## Ca3Cu7Zn2 in R-3m
PBEsol results
bulk modulus: 83 GPa

## In2Al2PSb3 in Cm, (010) surface, 8.7 Å film
HSE06 results
calculated band gap: 1.5 eV

## Li2NiIn in F-43m
WC results
density of states within about 0.4 eV of the Fermi level: 0.460 states/eV per atom

## Cd3Hg3S4Se2 in P3m1, I substituting for Se (next to 4 Cd), 1 in 6
r²SCAN results
substitution energy: 0.7 eV

## ordered Mg0.2Cd0.8Te in R3m
PBEsol results
lowest optical phonon at the zone centre (negative if imaginary): 20.41 cm⁻¹

## Pt2NiAg, (11-20)-oriented film, about 8 Å thick, with Cu for the outermost Ag
HSE12 results
density of states within about 0.2 eV of the Fermi level: 0.218 states/eV per atom
spin polarisation near the Fermi level: -30.09 %
largest spin moment on one atom: 1.533 μB

## MnFe2Ni2 (0001) in R-3m, 12.0 Å film
r²SCAN results
net magnetic moment: 2.3 μB per atom

## SnCoGe (110) in F-43m, 18.7 Å film
HSEsol results
density of states within about 0.2 eV of the Fermi level: 0.402 states/eV per atom

## ordered Mn3Si0.75Ge0.25 in Pm-3m
PBEsol results
remark: doubtful
volume: 11 Å³ per atom

## Ag2CuSnTe4 in I-42m
HISS results
calculated band gap: 0.0 eV

## Cu11Al (10-10) in P-62m, 7.6 Å film
HSEsol results
work function: 4.4 eV

## YMnAl3 in Pm-3m
PBEsol results
volume: 18 Å³ per atom